Calculated properties

- polar o-Hf0.5Zr0.5O2(001) (space group Pca2_1) between TaN(001) electrodes in short circuit, 8 cation planes thick, ordered alloy, rock-salt TaN strained to fit the film, abrupt single-domain model, polarization counted from cubic fluorite, at the interface that the polarization points toward: r²SCAN+rVV10 (remark: not checked against measurements; the electrode is strained by up to 6.9%) areal density of Zr(film)–Ta(electrode) contacts 15.1 per nm², d_min(Zr_film–Ta_electrode) 3.14 Å, average Zr(film)–Ta(electrode) contact distance 3.49 Å
- ferroelectric Pca2_1 ZrO2(001) film sandwiched between N-terminated TaN(111) electrodes under short-circuit conditions, 8 cation planes thick, rock-salt TaN strained to fit the film, abrupt single-domain model, polarization counted from cubic fluorite, polarity named as it started, at the interface that the polarization points toward: r²SCAN+rVV10 (remark: not checked against measurements; the film didn't stay uniform, so its phase and any polarization are only the starting ones; an electrode reconstructed; the film reconstructed here) areal density of Zr(film)–Ta(electrode) contacts 25.0 per nm², d_min(Zr_film–Ta_electrode) 3.01 Å, average Zr(film)–Ta(electrode) contact distance 3.55 Å
- ferroelectric o-phase (Pca21) Hf0.5Zr0.5O2 (001) layer between two grounded Ta (110) contacts, 8 cation planes thick, ordered alloy, bcc Ta strained to fit the film, abrupt single-domain model, polarization counted from cubic fluorite, at the interface that the polarization points away from: r²SCAN+rVV10 (remark: not checked against measurements) areal density of Zr(film)–Ta(electrode) contacts 12.6 per nm², d_min(Zr_film–Ta_electrode) 3.11 Å, average Zr(film)–Ta(electrode) contact distance 3.41 Å